Simulation summary

Crystal & Symmetry & Case & Method & Remark & Result \\
\hline
interstitial H in amorphous In2O3 (in cells of 150 atoms) & - & - & r2SCAN + transition-state theory & a learned potential made the glass; the activation energy is too high, to judge by measurements on In-Ga-Zn oxides & inter-sample standard deviation of the diffusivity activation energy, charge state +1, between 100 and 400 °C 0.14 eV \\
NbAs & No. 109 & unsupported 2.95-nm-thick nanosheet with (001) faces, made, 20-atomic-layer slab, asymmetric termination, ordered O adsorption on the Nb-terminated top side at a coverage of 8.3 × 10¹⁴ atoms/cm² & RPBE on rescaled r2SCAN geometries & - & DOS(E_F) normalised by the number of atoms in the conductor 0.190 states/(eV atom) \\
GaAs & - & Os incorporated on the Ga sublattice (Os_Ga), global-minimum configuration found for each charge state & hybrid DFT (HSE06) & the spin is unsure & charge-state transition level (-/0) referenced to the VBM 1.21 eV; pressure coefficient of ε(0/-1) − E_V 8 meV/GPa; linear pressure coefficient of E_CBM − ε(0/-1) 109 meV/GPa \\
AlN & - & N self-interstitial (N_i), total magnetization (μB): 1 for q = +2, 2 for q = +1 & HISS & such values missed their lab check & energy released on relaxing charge state +2 from the equilibrium geometry of charge state +1 to its own 1.24 eV; Huang–Rhys factor on the q = +2 potential energy surface, starting from the q = +1 structure 33; 1D effective phonon energy ħΩ, charge +2, +2/+1 CCD 33 meV; energy released on relaxing charge state +1 from the equilibrium geometry of charge state +2 to its own 1.86 eV; Huang–Rhys factor on the q = +1 potential energy surface, starting from the q = +2 structure 28; 1D effective phonon energy ħΩ, charge +1, +2/+1 CCD 64 meV \\
perovskite-phase PbTiO3 & - & P1 phase, (111) thin film with -2% in-plane biaxial strain, axes a_pc ≤ b_pc ≤ c_pc & PBEsol on r2SCAN+rVV10 geometries & not checked against measurements; functionals give different space groups; one mode may be slightly unstable & average BEC of O along a -3.36 e; ⟨Z*_bb⟩ of O -3.34 e; site-averaged BEC of O along c -3.18 e \\
Ru(CH2CHCHCH2)(CO)3* → Ru(CH2CHCHCH)(CO)3* + H* on Ru(0001) & - & - & harmonic transition-state theory on rev-vdW-DF2 & this method missed its lab check on barriers; a ligand is bound by another atom than usual & log10(k_f/s⁻¹) at 200 °C 11.2; log10(k_f/s⁻¹) at 300 °C 11.6; log10(k_f/s⁻¹) at 400 °C 11.8; log10 of the reverse rate coefficient in s⁻¹ per surface site at 300 °C, for unit coverages of the reacting species 7.7 \\
an SnS-type monolayer of SnSiSeTe (Si and Se above, Sn and Te below) & - & in a form with the polar displacement along the diagonal, on its own relaxed lattice & DFT-PBEsol & not checked against measurements; the gap closes away from the polar form, so it's sensitive to the k-mesh & relative energy (polar phase set to zero) 45.19 meV per 4-atom cell \\
Pt2Si & No. 139 & unsupported Ø 0.65 nm nanowire with [110] axial orientation, made, 12 atoms per unit cell, composition Pt8Si4 & DFT (r2SCAN) & not checked against measurements; partly reconstructed from the ideal cut & energy ΔE above the bulk crystalline phase (T = 0 K) 1.054 eV/atom; excess energy normalized by the nominal surface area at 0 K 1.77 J m-2 \\
HF-induced splitting of In(OH)2(H2O)-NHIn(OH)2(H2O) (InN model cluster) at its In–N bond with H3O⁺ as co-reactant under aqueous conditions & - & extra explicit H2O: 3, etchant: 1 mol/L, preassociated, pathway: metal binds incoming ligand first & PBE0-D3(BJ)/SMD//B3LYP-D4 & this method missed its lab check; includes the metal's uptake of water; the metal may hold too few waters; forms with a further bridge, which can be much lower, were left out & Gibbs energy of activation Δ‡G for TS1 measured from the isolated reactants (formation of the In-F bond, 25 °C) -65.9 kJ/mol; Gibbs energy ΔG of the post-reactive complex relative to the reactants at infinite separation (25 °C) -126.4 kJ/mol \\
clean Al(111) surface & - & Zr atom (bonded to 4 N, and to 2 Al of the surface) of intact adsorbed Zr(NMe2)4, coverage = 0.91/nm2 & r2SCAN ΔSCF on r2SCAN+rVV10 geometries & not checked against measurements; less sure for a transition metal in a compound & core-level Zr 3d5/2 binding-energy shift (relative to Zr bonded to 4 N in gaseous Zr(NMe2)4, after adding the adsorbate-free surface's work function) -0.71 eV; initial-state part of the Zr 3d5/2 shift (relative to Zr bonded to 4 N in gaseous Zr(NMe2)4, after adding the adsorbate-free surface's work function) 1.99 eV; final-state (screening) part of the Zr 3d5/2 shift (relative to Zr bonded to 4 N in gaseous Zr(NMe2)4, after adding the adsorbate-free surface's work function) -2.70 eV \\
Al7GaN8 & No. 8 & Au incorporated on the Ga sublattice (Au_Ga), alloy with ordered site occupancies & G₀W₀@r2SCAN + r2SCAN relaxation energies & spin-orbit coupling matters here, and is left out; less sure for a partly filled d or f shell; the host's gap may be too narrow; not converged with the cell's size; not checked against measurements & charge-state transition level (2-/-) referenced to the VBM 2.98 eV \\
HfSiO4 & No. 141 & Ti–vacancy complex (Ti_Hf–V_O), charge +1, spin 1/2, about Cs symmetry, nucleus: O with 1 Si at 1.65 Å, 1 Hf at 2.19 Å and 1 Ti at 2.19 Å, 2.19 Å from the atom with the most spin & hybrid DFT (HSE06) & the sign means little, as η is near 1 & nuclear quadrupole coupling constant of ¹⁷O 3.71 MHz; quadrupole asymmetry parameter 0.96 \\
ZrHfO4 & No. 7 & Al–F complex (Al_Zr–F_O), polar orthorhombic phase, Hf and Zr in alternate (001) planes, charge -1, spin 1/2, on the O site with 1 Hf and 2 Zr at a mean 2.11 Å, about C1 symmetry, nucleus: Zr with 6 O at 2.08 to 2.44 Å and 1 F at 2.47 Å, with the most spin & PBEsol on HSE06 geometries & hardly checked against measurements for such a metal; the orbital term is left out, and may be large; the isotropic part lacks core polarization & axial hyperfine parameter b of ⁹¹Zr (defined by A∥ = a + 2b) -11.4 MHz \\
N on O's site near the interface of amorphous HfO2 on amorphous InGa3Zn2O8 & - & 0.6 Å into the amorphous InGa3Zn2O8 from interface 1, at a site bonded to 1 Ga + 1 Hf + 1 Zn & HISS & one site in one model; a metastable level in HSE06; the glass itself may hold the carrier; includes a wider rearrangement of the stack; not converged with the cell's size; the same calculation in HSE06 missed its lab check & (+1/0) charge transition level above the a-InGa3Zn2O8 VBM 3.47 eV \\
the reaction Ru(acac)2(CO)2* → Ru(acac)2(CO)* + CO* on Al-terminated RuAl(100) precovered with 14.9 Al per nm² & - & 1.61 nm² cell, acac: acetylacetonate & r2SCAN+rVV10//rev-vdW-DF2 & the same calculation in rev-vdW-DF2 missed its lab check on clean surfaces' barriers; the program warned about an electronic state; an adsorbed state may be short-lived; the layer is metastable & activation energy from the adsorbed reactant 1.07 eV \\
gallium zinc oxide (amorphous, 5 Ga per 1 Zn) & - & Ga atom (bonded to 4 O; 3.12 Å from the defect) (the higher in coupling of 2 such) at an O vacancy holding one H (charge -1; as H on metal; the missing O was bonded to 2 Ga and 1 Zn; nearest metals Ga at 1.6 Å, Ga at 1.6 Å, Zn at 2.3 Å, Ga at 2.9 Å and Ga at 3.1 Å) & HSE06 on r2SCAN geometries & such values missed their lab check; a learned potential made the glass; metals trap two of the electrons & ⁷¹Ga quadrupolar coupling constant C_Q 15.2 MHz \\
a-InGaZnO4 & - & reaction Zn-O + NH3 → Zn-NH2 + H-O of one molecule with one Zn-O bond, at one 1.95 Å bond picked for a low transition state and for a low product, with the attacked Zn bonded to 4 O, and the leaving O to 2 Zn, 1 Ga and 1 In at angles of 90°, 104° and 157° to the bond & r2SCAN+rVV10 & a learned potential made the glass & calculated band gap E_g at Γ of the pristine host (no molecule present) 1.43 eV; calculated zone-center band gap of the supercell with the intact molecule next to the reaction site 1.51 eV \\
MgF2 bulk & P42/mnm & etch reaction MgF2(s) + 2 iPrOH(g) → Mg(OiPr)2(g) + 2 HF(g) & RPBE//r2SCAN+rVV10 & only r2SCAN+rVV10 has a lab check's verdict & overall reaction energy per atom removed 4.48 eV \\
splitting of surface-bound SiH4 into adsorbed SiH3 and one hydrogen adatom on the silicon-terminated (111) face of NiSi2 precovered with 7.8 chlorine atoms per square nanometer & - & simulation cell of 1.15 nm² in the surface plane & harmonic transition-state theory on RPBE//rev-vdW-DF2 & the surface itself rearranges; the layer rearranges into a higher form than its reference, and a lower one may exist & log10(k_f/s⁻¹) at 200 °C -17.1; log10(k_f/s⁻¹) at 300 °C -12.3; log10(k_f/s⁻¹) at 400 °C -8.9; log10 of the reverse rate coefficient in s⁻¹ per surface site at 300 °C, for unit coverages of the reacting species 7.6; log10 γ (reaction probability per gas-phase collision with the surface, no blocking by the layer, 300 °C) -26.2 \\
A-La2O3 & - & Cr incorporated on the La sublattice (Cr_La), total magnetization (μB): 1 for q = +2, 2 for q = +1 & r2SCAN + one-dimensional multiphonon theory with HSE06 coupling & the host also self-traps holes; such values missed their lab check badly, and real capture can be far faster & direct multiphonon-emission cross section for valence-band hole capture at 300 K, q = +1 3.4e-17 cm² \\
vacant Si site near the interface between a pseudomorphic Si0.5Ge0.5 layer and its Si(001) substrate & - & distance 2.1 Å into Si0.5Ge0.5 from interface 1, 1 Ge + 3 Si coordinated site, E_F at VBM of Si0.5Ge0.5, elemental Si reference & DFT (r2SCAN) & one site in one model; not checked against measurements & defect formation energy in charge state 0 3.14 eV; defect formation energy in charge state -1 3.29 eV; defect formation energy in charge state -2 3.74 eV \\
α-quartz SiO2 & - & Sn–Cu complex (Sn_Si–Cu_i), q = +2, S = 1/2, approximately C1 symmetry & PBEsol on HSE06 geometries & - & net spin magnetization summed over all Cu sites 0.61 electrons; net spin magnetization summed over all O sites 0.39 electrons; net spin magnetization summed over all Si sites 0.00 electrons; net spin magnetization summed over all Sn sites 0.00 electrons \\
clean Cu(111) surface & - & band of the skeletal bend at CH bonded to two C (mixed with the skeletal bend at CH bonded to two C and Cu; skeletal bend at C bonded to two C and N; the highest in wavenumber of 5 such; one mode per cell) at the reacting site after the step aniline → NHPh* + H* (aniline dissociates at a bond to H), lateral cell size 0.9 nm² & r2SCAN+rVV10 & not checked against measurements; the product may have lower forms & I_IR per cell (E ⊥ surface) 0.1 km/mol \\
(Sc, Sb) co-doped rutile TiO2 with 1 Sc and 1 Sb on Ti sites in 16 formula units & - & lowest-energy configuration found, zero stress, Fmm2, ideal rutile axes a ≤ b & DFT-PBEsol & not checked against measurements; functionals disagree on whether it's polar; the cell is polar, so this may be a frozen ferroelectric's response; undoped rutile TiO2 comes out much too soft; includes local shifts around the defects & ionic polarization calculated from formal charges 10.2 μC/cm² \\